First-principles data

Task: estimate the PW91 result for AlVN2H [P-6m2] (at a (0001) biaxial strain of +2%, indices referred to the ordered structure's axes).
Answer: density of states N(E) averaged over approximately EF ± 0.4 eV 0.228 states/eV per atom, DOS spin polarization near EF -7.85 % and largest single-site spin moment (m_max) 0.790 μB

Q: What does MACE-MPA-0 (machine-learned potential) give for neutral mercury on the sulfur site (next to 4 Zn) in HgZn2S3 (mercury zinc sulfide) [P6_3mc] (36-atom supercell, referenced to the pure elements)?
A: The E_form is 3.05 eV.

Q: What does rSCAN give for neutral interstitial tin in SnSi7 (tin silicide) [R3m] (32-atom simulation cell, Sn-rich chemical potentials) (remark: doubtful: it includes the strain energy of another functional's geometry)?
A: The E_form is 4.24 eV.

Q: What does GFN1-xTB (tight binding) give for NbWS2Se2 [P3m1]?
A: The density of states N(E) averaged over approximately EF ± 0.4 eV is 0.522 states/eV per atom.

Task: estimate the r2SCAN+D4 result for a bismuth-for-tellurium substitution in rock-salt barium telluride [Fm-3m] (sublattice concentration 1/16).
Answer: net spin magnetization integrated over the cell 1 μB and largest single-site spin moment (m_max) 0.450 μB

Q: What does AM05 give for BaSrTi2O6 (BST50) [Amm2]?
A: The cell volume per atom is 12.4 Å^3/atom.

Task: estimate the PBE result for LuScAsP [I-4m2].
Answer: density 6.435 g cm⁻³, mean distance to the closest neighbouring atom 2.723 Å, lattice parameter along the a axis 5.522 Å, c lattice constant 11.03 Å, mean P–neighbor distance (6 nearest neighbors) 2.744 Å and mean As–neighbor distance (6 nearest neighbors) 2.776 Å

Task: estimate the PET-OMAD-S (machine-learned potential) result for a (11-20) slab of HgZn4Se3Te2 [R3m] (8.3 Å slab).
Answer: surface formation energy 0.21 J/m2

Q: What does RPBE give for the (11-20) surface of layered LiCoO2 [R-3m] (4.2 Å film)?
A: The theoretical E_gap is 0.00 eV.

Task: estimate the revPBE result for a (010) surface slab of FeSb2 (iron diantimonide) (approximately 10 Å thick).
Answer: magnetic moment 0.53 μB/atom

Task: estimate the r2SCAN result for a (10-10) slab of Tl2As2TiS6 [P-3] (11.4 Å slab).
Answer: theoretical E_gap 1.22 eV

Task: estimate the PBEsol result for Si substituting for Ga in CuAu-I ordered InGaAs2 [P-4m2] (1 in 8).
Answer: theoretical energy separation between the highest filled and lowest empty states 0.000 eV